Simulation summary

| Compound | Symmetry | System | Method | Remark | Ionization potential (IP) [eV] | experiment |
|---|---|---|---|---|---|---|
| Li₂Te | - | film, in (111) orientation,, ~11 Å thick | PW91+U | - | 4.6 | - |
| monoclinic Bi₃SbTe₆ | #6 | two-dimensional crystal, 1-layer | r2SCAN+D3(BJ) | - | 5.5 | - |
| ferruccite (NaBF₄) | #63 | (001) facet, d_slab = 13.7 Å | DFT-r2SCAN | - | 9.8 | - |
| beta-GaS | #194 | two-dimensional crystal, 2 layers thick | r2SCAN+D3(BJ) | - | 6.3 | GaS (P63/mmc): ionisation energy = 6.5 eV |
| rhombohedral ordered PbS₀.₅Se₀.₅(11-20) slab | #166 | d_slab = 4.3 Å | DFT-PBE | - | 4.8 | - |
| trigonal ordered Ga₀.₅Al₀.₅N(11-20) slab | #156 | d_slab = 7.9 Å | HSE06@PBE | - | 6.6 | - |
| ZnO | - | (10-10) film, about 14 Å thick, with Cd for the outermost Zn | DFT-PBE | - | 5.0 | - |
| rhombohedral YLaO₃(10-10) slab | #155 | d_slab = 3.5 Å | WC | - | 4.8 | - |
| rhombohedral ordered Si₀.₅Ge₀.₂₅Sn₀.₂₅(11-20) slab | #160 | 8.1 Å thick hydrogen-passivated film | DFT-PBE | - | 4.6 | - |
| As₂S₃ | - | two-dimensional crystal | vdW-DF-cx | - | 5.5 | - |
| Al3InAsSb3 | R3m | (11-20) surface, 4.3 Å film | rev-vdW-DF2 | - | 4.4 | - |
| ScSbSe2Te | R3m | sheet, 1 layer | PBE+D3(BJ) | doubtful | 6.0 | - |